Calculated properties

wurtzite AlN (P63mc), Ge on Al's site next to Mg on Al's site, charge 0, atom: N with 1 Ge at 1.83 Å, 2 Al at 1.88 to 1.89 Å and 1 Mg at 2.05 Å, 1.8 Å from the defect
functional: PBEsol ΔSCF on r²SCAN geometries
remark: such values missed their lab check
N 1s core-level binding energy shift from the defect-free crystal: 0.18 eV

hydroxylated monoclinic HfO2 (-111) facet with 2.3 terminal OH and 2.3 μ-OH groups per nm², N atom (in C6H17HfN3; bonded to 2 C and Hf, and to Hf of the surface; N-C 1.48 Å, N-Hf 2.18 Å, N-surface Hf 2.39 Å) of the adsorbed product of the step O-Hf(NMe2)3* + O → O-Hf(NMe2)2(NMeCH2)* + OH (earlier: Hf(NMe2)4 binds at O-H and loses NMe2 as HNMe2), surface coverage 0.76 nm⁻²
functional: PBEsol ΔSCF on r²SCAN+rVV10 geometries
remark: not checked against measurements; the product may have lower forms
shift of the nitrogen 1s binding energy from that of nitrogen bonded to 2 C and one Hf in tetrakis(dimethylamino)hafnium vapour: 0.23 eV

β-Si3N4(0001) with 6.0 OH and 6.0 NH per nm², N atom (in C8H25N4Zr; bonded to 2 C and Zr; accepting an H bond from O; one of 3 alike) of reacted Zr(NMe2)4 (turned into C8H25N4Zr (with H from the slab, on O)), coverage 0.67 per nm²
functional: HSE06 ΔSCF on r²SCAN+rVV10 geometries
remark: not checked against measurements; the surface is metastable, as it has a lower form; other products may be lower
N 1s XPS chemical shift referenced to nitrogen bonded to 2 C and Zr in gaseous tetrakis(dimethylamido)zirconium(IV): 0.53 eV

non-crystalline SiO2 carrying 4.1 OH per nm² of surface, N atom (in C11H24N3Zr; bonded to 2 C and Zr; N-C 1.44 to 1.45 Å, N-Zr 2.04 Å) of reacted ZrCp(NMe2)3 (turned into C11H24N3Zr (with H from the slab, on O)), surface coverage 0.69 nm⁻²
functional: r²SCAN ΔSCF on r²SCAN+rVV10 geometries
remark: not checked against measurements; one small patch, and a learned potential made the glass; the surface is metastable, as it has a lower form; other products may be lower
N 1s core-level shift (CLS) vs. gas-phase CpZr(NMe2)3 N bonded to 2 C and Zr, mean of 3 alike atoms: 0.19 eV
initial-state part of the N 1s shift (relative to N bonded to 2 C and Zr in gaseous ZrCp(NMe2)3, a mean over 3 such atoms): 0.71 eV
final-state (screening) part of the N 1s shift (relative to N bonded to 2 C and Zr in gaseous ZrCp(NMe2)3, a mean over 3 such atoms): -0.52 eV